Calculated properties

HSE06 hybrid DFT gives a defect pair of Na incorporated on the Zn sublattice and an O monovacancy in zinc monoxide (charge 0, spin 1/2, about Cs symmetry, nucleus: O with 4 Zn at 1.94 to 1.99 Å, 1.94 Å from the atom with the most spin, mean of 2 alike) (remark: this charge is never the stable one) a net p spin on the atom (in its PAW sphere) of 0.019 electrons.

HSE06 on r2SCAN+rVV10 geometries gives a free-standing (001) slab of polar orthorhombic (Pca21) ZrO₂ with 6 cation layers (polar c axis, 1 H₂O adsorbed on each surface per 27 Å² cell, surfaces labeled by the as-cut polarization) (remark: not checked against measurements; the film left that phase as it relaxed, and what it became depends on the search) an excess energy per surface area (mean of both faces, relative to the crystal and free H2O at 0 K) of 0.385 J/m².

PBEsol on HSE06 geometries predicts that a defect pair of Ga incorporated on the Mg sublattice and H at an interstitial site in magnesium monoxide (charge -1, spin 1/2, about C3v symmetry, nucleus: O with 6 Mg at 2.03 to 2.19 Å and 1 H at 2.09 Å, 3.7 Å from the atom with the most spin) (remark: this charge is never the stable one) has an isotropic ¹⁷O hyperfine coupling a of -18.3 MHz, an axial ¹⁷O hyperfine coupling b (A∥ = a + 2b) of -4.69 MHz, a quadrupole coupling eQVzz/h of ¹⁷O of 0.80 MHz and a net spin on the atom (in its Voronoi cell) of 0.028 electrons.

r2SCAN on HSE06 geometries gives a defect pair of Mg incorporated on the Al sublattice and Si incorporated on the Al sublattice in θ-aluminium oxide (charge +1, spin 1/2, on the Al site with 4 O at a mean 1.77 Å and the Al site with 6 O at a mean 1.93 Å, about C1 symmetry, nucleus: Mg with 6 O at 1.98 to 2.12 Å, part of the defect, 2.12 Å from the atom with the most spin) (remark: HSE06, which gave the structure, may spread the hole too far; the isotropic part lacks core polarization) an isotropic ²⁵Mg hyperfine coupling a of 1.44 MHz and an axial ²⁵Mg hyperfine coupling b (A∥ = a + 2b) of -0.14 MHz.

r2SCAN meta-GGA predicts that an O atom (bonded to 1 In, 2 Ga and 1 Zn; 2.83 Å from the defect) at an O vacancy holding one H (charge -1; as H on metal; the missing O was bonded to 1 In and 2 Zn; nearest metals Zn at 1.6 Å, Zn at 1.8 Å, In at 1.8 Å, Zn at 2.8 Å and In at 2.9 Å) in amorphous In-Ga-Zn-O (In:Ga:Zn = 1:1:4) (remark: such values missed their lab check; a learned potential made the glass; metals trap two of the electrons, and in HSE06 such forms are almost never as stable as charge +1) has a quadrupole coupling C_Q of ¹⁷O of 3.28 MHz and a field-gradient asymmetry η of 0.26.

harmonic transition-state theory on rev-vdW-DF2 predicts that Si₂H₆* → 2 SiH₃* over Cl-covered, Si-terminated TaSi₂(10-12) at an Cl density of 9.2 nm⁻² (in-plane cell area 1.53 nm²) (remark: this method missed its lab check on clean surfaces' barriers; the surface itself rearranges; the layer rearranges into a lower form than its reference; it may split as it lands; the layer has a lower arrangement that the search missed; counts from the reactant's rearranged layer; the top may be too high, as its layer is in a higher form than the reactant's; may include a further rebuilding of the surface; the layer is metastable; only an estimate, as no saddle converged) has a log10 of the forward rate constant in s⁻¹ (200 °C) of -19.7, a log10 of the forward rate constant in s⁻¹ (300 °C) of -14.7 and a log10 of the forward rate constant in s⁻¹ (400 °C) of -11.2.

harmonic transition-state theory on RPBE//rev-vdW-DF2 gives the reaction Ir(MeCp)(cod)* → Ir(cyclo[CCH2CH2CHCHCH2CH2CH])(MeCp)* + H* on Ir(111) precovered with 3.7 N per nm² (1.61 nm² cell, cod: 1,5-cyclooctadiene) (remark: any barrier to entering the layer is left out) a log10 of the reaction probability per collision from the gas (300 °C, if the layer doesn't block it) of -15.6.

optB88-vdW on rev-vdW-DF2 geometries predicts that an ordered monolayer of the phosphonic acid C11H25O4P (R-PO(OH)2 → RPO3H* + H*, R = 11-hydroxyundecyl, H* on a surface anion) on unfunctionalized GaN(10-10) (grafting density 4.06 molecules/nm², 2 per simulation cell) (remark: not checked against measurements; protons moved, so the layer isn't quite the equation's product) has a reaction energy per molecule (from the uncoated surface and the gas, negative if favourable) of -5.76 eV.

r2SCAN+rVV10 gives a Mn adatom on Ti(0001) (remark: this method missed its lab check on barriers; functionals disagree on its spin) a hopping diffusion barrier in the easiest direction of 0.076 eV.

r2SCAN on HSE06 geometries predicts that Os incorporated on the Ti sublattice in tetragonal strontium titanium oxide (charge +3, spin 1/2, about C1 symmetry, nucleus: O with 1 Os at 1.89 Å, 1 Ti at 2.12 Å and 2 Sr at 2.76 to 2.82 Å, 1.89 Å from the atom with the most spin, mean of 2 alike) (remark: some of the distortion may be the host's own; in a test radical the isotropic part was over 25% off the all-electron value) has an isotropic ¹⁷O hyperfine coupling a of -10.1 MHz and an axial ¹⁷O hyperfine coupling b (A∥ = a + 2b) of -14.6 MHz.

ωB97M-V/C-PCM//B3LYP-D4 gives aqueous H₂O₂/H₃O⁺ oxidation of the In-P bond in the InP model cluster In(OH)₂(H₂O)-PH₂ (3 extra waters included explicitly, relative to the preassociated etchant at 1 M, multistep oxidation path) (remark: this method missed its lab check; probably too high, as this functional overestimates saddles with a long O-O bond; the metal has fewer neighbors than in many solids, so may react far more easily than its film; the metal may hold too few waters; ωB97M-V's barriers on metals are below measured ones) a Gibbs energy barrier at 25 °C (largest rise from the reactants or any minimum reached first) of 105.9 kJ/mol and a log10 of the Eyring rate per bond in s⁻¹ (25 °C, 1 mol/L of preassociated etchant) of -5.8.

r2SCAN+rVV10 gives a freestanding HfO₂ membrane with (100) faces and 6 cation layers, derived from the cubic Fm-3m polymorph (H₂O adsorbed on both faces, 2 per 25 Å² on each) (remark: not checked against measurements; the lowest empty level may be a vacuum state; the film left that phase as it relaxed, and what it became depends on the search; sensitive to the arrangement of H; the k-mesh can miss a band edge) an electron affinity (face with the higher vacuum level) of 1.69 eV, an electron affinity (face with the lower vacuum level) of 0.46 eV and a computed band gap (counting any surface states) of 4.92 eV.

PBEsol on HSE06 geometries predicts that Nb incorporated on the Si sublattice in zincblende Si₀.₅Ge₀.₅ (an ordered alloy, charge 0, spin 1/2, about D2d symmetry, nucleus: Nb with 4 Ge at 2.54 Å, part of the defect and with the most spin) (remark: not checked against measurements) has a quadrupole coupling eQVzz/h of ⁹³Nb of -41.8 MHz.

HSE06-D3(BJ)//r2SCAN+rVV10 gives the reaction Zr(OiPr)4* → Zr vacancy + Zr(OiPr)4(g) at a top Zr atom (originally bonded to 6 F; already out on the surface, 6.4 Å from its lattice site) on m-ZrO₂(-111) fluorinated to 18.0 F per nm² (restructured surface, 1.33 nm² supercell) (remark: not checked against measurements; includes a rearrangement of the surface; the surface has many rebuilt forms, and lower ones may exist; the surface is metastable, as it has a lower form) a desorption energy of the etch product of 4.14 eV.

RPBE//rev-vdW-DF2 predicts that Si3H8 adsorbed on Si-terminated NbSi2(10-12) precovered with 7.8 CH3 per nm² (1.53 nm² cell) (remark: the same calculation in rev-vdW-DF2 missed its lab check on clean surfaces; the surface itself rearranges; it may split as it lands; may include a further rebuilding of the surface) has an adsorption energy (negative if bound) of 0.16 eV.

r2SCAN+rVV10 gives t-phase Hf₀.₅Zr₀.₅O₂ (P42/nmc) with 6.25% Na (cation-site basis) and 4.69% compensating O vacancies (O-site basis) (unstressed, disorder represented by a single Hf₁₅Zr₁₅Na₂O₆₁ quasirandom cell) (remark: this method missed its lab check; the tetragonal cell is distorted, and is tetragonal only on average) an energy relative to the polar Pca21 phase of -52.5 meV per formula unit.

HSE06 on r2SCAN geometries gives a Ga atom (bonded to 4 O; to 5 O without the defect; 2.47 Å from the defect) at interstitial H (charge +1; as a hydroxyl; nearest metals Ga at 2.3 Å, Ga at 2.4 Å, Ga at 2.5 Å, Ga at 2.6 Å and Ga at 3.4 Å) in a-GaZnO (Ga:Zn = 5:1) (remark: such values missed their lab check; a learned potential made the glass; includes a lasting rearrangement of the glass) a quadrupole coupling C_Q of ⁷¹Ga of -17.5 MHz.

HSE06 on r2SCAN geometries gives an O atom (bonded to 3 In; 3.78 Å from the defect) at an O vacancy holding two H (charge +2; as one H on metal and a hydroxyl; the missing O was bonded to 2 In, 1 Ga and 1 Zn; nearest metals Zn at 1.8 Å, Ga at 1.9 Å, In at 2.8 Å, In at 2.8 Å and In at 3.2 Å) in amorphous In-Ga-Zn-O (In:Ga:Zn = 3:2:1) (remark: such values missed their lab check; a learned potential made the glass) a quadrupole coupling C_Q of ¹⁷O of 5.23 MHz.

PBE0-D3(BJ)//ωB97X-D3(BJ) gives the abstraction Ta(CH₃)₃Cl₂(g) + CH₃(g) → Ta(CH₂)(CH₃)₂Cl₂(g) + CH₄(g) (remark: the same calculation in ωB97M-V missed its lab check on transition metals' reaction enthalpies) a reaction enthalpy at 298 K of -33.8 kJ/mol.

harmonic transition-state theory on RPBE//rev-vdW-DF2 gives the surface reaction MoF₅_ads → MoF₄_ads + F_ads on Mo(110) with 7.1 × 10¹⁴ cm⁻² of preadsorbed CH₃ (in-plane cell area 1.12 nm²) (remark: the barrier may be too high, as the path starts above the reactants' lowest state; may be too fast, as any rise to the separated fragments isn't counted) a log10 of the reaction probability per collision from the gas (300 °C, if the layer doesn't block it) of -8.9.

DD-PBE0 gives the Cl_O defect in amorphous InGaZnO₄ (3-fold O site, pre-defect distances 1.89/1.89 Å to Ga and 2.20 Å to In) (remark: a learned potential made the glass; not checked against measurements; one site in one model) a Fermi level, counted upwards from the conduction band minimum, at which the ion takes two electrons and parts into a neutral O vacancy and a distant ion (charge +1) of -0.17 eV.

r2SCAN meta-GGA gives (10-10) cleavage through a layer of substitutional Ca on Al sites in hexagonal aluminium nitride [#186] (wurtzite, 1.62 Ca atoms/nm² (1 per 4 primitive surface cells), charge-neutral supercell, cleaved across an interlayer spacing of 1.79 Å, both faces terminated by Al and N) a largest atomic magnetic moment (at a rigid opening of 0.25 Å) of 0.14 μB, a largest atomic magnetic moment (at a rigid opening of 0.45 Å) of 0.21 μB, a largest atomic magnetic moment (at a rigid opening of 0.65 Å) of 0.28 μB, a largest atomic magnetic moment (at a rigid opening of 0.9 Å) of 0.35 μB, a largest atomic magnetic moment (at a rigid opening of 1.4 Å) of 0.45 μB and a largest atomic magnetic moment (at a rigid opening of 2.2 Å) of 0.49 μB.

PBEsol ΔSCF on r2SCAN+rVV10 geometries gives a surface Pd atom (bonded to 9 Pd, and to Si of the adsorbate; level with the adsorbate-free surface's top heavy atom; one of 5 alike) beside reacted Si2Cl6 (split into Cl3Si (on Pd), 2 × Cl (on Pd) and ClSi (on Pd)) on pristine Pd(111) (adsorbate coverage of 0.95 per nm²) (remark: its lab check passed, but had no case like this; other products may be lower) a core-level Pd 3d5/2 binding energy (from the Fermi level, calibrated to one measured line) of 335.34 eV and a core-level Pd 3d5/2 binding-energy shift (relative to the substrate's own line) of 0.25 eV.

r2SCAN meta-GGA predicts that N on O's site near the interface of amorphous Al2O3 on amorphous InGaZnO4 (0.6 Å into the amorphous InGaZnO4 from interface 2) (remark: one site in one model; one charge is only metastable; the glass itself may hold the carrier; the same calculation in HSE06 missed its lab check) has a transition level above valence band of amorphous InGaZnO4 (0/-1) of 1.53 eV.